First-principles data

When Ni is calculated with PBEsol, the electronic density of states near the Fermi level (within about 0.2 eV) is 1.627 states/eV per atom, the mean magnitude of the group velocity on the Fermi surface is 2.924 10⁵ m/s, the spin polarization ratio near the Fermi energy is -79.27 %, the G_H is 111.5 GPa, the Hill-averaged Young's modulus is 287.7 GPa and the elastic stiffness coefficient c11 is 320.5 GPa. In experiments on it, the shear modulus is 78 GPa (approximate), the Young's modulus is 207 GPa (fcc, average) and the C11 is 247 GPa (fcc, 300 K).

When tetragonal Al2Mo [I4/mmm] is calculated with r2SCAN, the electronic density of states near the Fermi level (within about 0.2 eV) is 0.867 states/eV per atom and the mean magnitude of the group velocity on the Fermi surface is 3.215 10⁵ m/s.